PBEsol+D3(BJ) gives ordered In0.5Ga0.5Se (R3m) a calculated smallest direct gap of 0.178 eV.
DFT (PBEsol) gives LuAlGa2O6 (Cm) (remark: doubtful: the cell and its end members may not have kept one structure) an energy of mixing from AlGa3O6 and Lu3AlO6 in the Cm structure of 48.03 meV/atom.
DFT (PBE) predicts that a neutral Ni_i center in Cr23C6-type Ni23B6 (supercell of 29 atoms) has a largest shift of a host atom of 0.133 Å.
HSE06@PBE gives AgO4I (I-42m) a calculated smallest direct gap of 2.900 eV.
r2SCAN meta-GGA predicts that Co substituting for Cd in Pd5CdSe (P4/mmm) (1 in 4) has a density of states within about 0.4 eV of the Fermi level of 0.468 states/eV per atom, a spin polarisation near the Fermi level of -21.25 %, a net spin moment of the cell of 3.145 μB and a largest spin moment on one atom of 2.458 μB.
MACE-MPA-0 (machine-learned potential) predicts that a neutral Ge vacancy (site 8 of 8) in SiGe2 (P3m1) (36-atom cell, Ge-rich) has a formation energy of 1.97 eV.
DFT (PBEsol) gives the (110) surface plane of AgCuIn4 (Cmme) (film 7.0 angstroms in thickness) a work function of 4.19 eV.
r2SCAN meta-GGA predicts that vanadium substituting for rhenium in ReO3 (P6322) (+1.5% biaxial strain in the (0001) plane, 1/6 doping) has a substitution energy of -1.68 eV.
DFT (PBEsol) predicts that Sn4PbGeTe6 (C2/m) (remark: doubtful: the gap is so narrow that the bands may be crossed or inverted) has a calculated band gap of 0.14 eV.
WC predicts that the (110) surface plane of double perovskite Ba2ZnMoO6 (film 11.6 angstroms in thickness) has an electron affinity of 3.43 eV.
DFT (PBE) predicts that OsNi3B4 (Pm) has a formation energy of -0.21 eV/atom.
rev-vdW-DF2 gives a neutral Vac_Mo center (site 1 of 3) in ordered W0.25Mo0.75Te2 (Pmm2) (supercell of 24 atoms) a mean outward shift of the defect site's first shell of neighbours of -0.071 Å and a largest shift of a host atom of 0.086 Å.